Computed values

Task: estimate the revPBE result for AlGa<sub>2</sub>As<sub>3</sub> (space group Imm2, orthorhombic) (under biaxial strain of +2% in the (001) plane, other dimensions fixed).
Answer: hole effective mass (harmonic mean over directions) 0.114 m_e

Task: estimate the DFT-PBE result for ordered Hf<sub>0.5</sub>Ti<sub>0.5</sub>O<sub>2</sub> (space group Pc, monoclinic) (+1% axial strain in the [100] direction) (remark: doubtful).
Answer: hole effective mass (harmonic mean over directions) 3.072 m_e

Q: What does DFT-r2SCAN give for Ga<sub>5</sub>InP<sub>3</sub>As<sub>3</sub> (space group Cm, monoclinic)?
A: The hole effective mass (harmonic mean over directions) is 0.202 m_e.

Q: What does revPBE+D3(BJ) give for InNaO<sub>2</sub> (space group R-3m, rhombohedral) (+2% axial strain in the [11-20] direction) (remark: doubtful)?
A: The hole effective mass (harmonic mean over directions) is 1.696 m_e.

Q: What does DFT-PBE give for Sn<sub>2</sub>PbBaO<sub>6</sub> (space group P4/mmm, tetragonal) (-1% axial strain in the [110] direction) (remark: doubtful)?
A: The hole effective mass (harmonic mean over directions) is 1.481 m_e.

Task: estimate the PBE+D3(BJ) result for ordered AlTe<sub>0.5</sub>Se<sub>0.5</sub> (space group P-6m2, hexagonal) (shear strain of +4.5% between the [11-20] and [0001] directions).
Answer: hole effective mass (harmonic mean over directions) 0.325 m_e, strain energy 1.451 meV/atom and shear stress 0.335 GPa

Q: What does DFT-r2SCAN give for In2Cd3SnO8 (space group Cm)?
A: The hole effective mass (harmonic mean over directions) is 4.671 m_e.

Q: What does DFT-r2SCAN give for La4LuSc3O12 (space group P-1) (-1% uniaxial strain along [001])?
A: The hole effective mass (harmonic mean over directions) is 1.143 m_e, the strain energy is 0.939 meV/atom and the uniaxial stress (tension positive) is -2.003 GPa.

Q: What does DFT-PBE give for Ti<sub>2</sub>ScKO<sub>6</sub> (space group Amm2, orthorhombic)?
A: The hole effective mass (harmonic mean over directions) is 1.730 m_e.

Q: What does DFT-PBE give for PbB<sub>2</sub>SiO<sub>6</sub> (space group R-3, rhombohedral)?
A: The hole effective mass (harmonic mean over directions) is 1.574 m_e.

Q: What does DFT-PBEsol give for TiAl<sub>2</sub>BaO<sub>6</sub> (space group R32, rhombohedral)?
A: The hole effective mass (harmonic mean over directions) is 0.959 m_e.

Q: What does DFT-PBE give for ordered Ge<sub>1.5</sub>Si<sub>1.5</sub>N<sub>4</sub> (space group C2, monoclinic) (+1% axial strain in the [100] direction) (remark: doubtful)?
A: The hole effective mass (harmonic mean over directions) is 1.458 m_e.

Q: What does DFT-PBE give for BiNaO<sub>2</sub> (space group R-3m, rhombohedral)?
A: The hole effective mass (harmonic mean over directions) is 2.574 m_e.

Task: estimate the DFT-r2SCAN result for a free-standing 2D crystal of ordered W<sub>0.5</sub>Mo<sub>0.5</sub>STe.
Answer: hole effective mass (harmonic mean over directions) 0.512 m_e

Task: estimate the DFT-PBE result for LiScF<sub>4</sub> (space group R-3m, rhombohedral) (remark: doubtful).
Answer: hole effective mass (harmonic mean over directions) 2.529 m_e

Task: estimate the revPBE result for SnGeO4 (space group I-4) (remark: doubtful).
Answer: hole effective mass (harmonic mean over directions) 7.394 m_e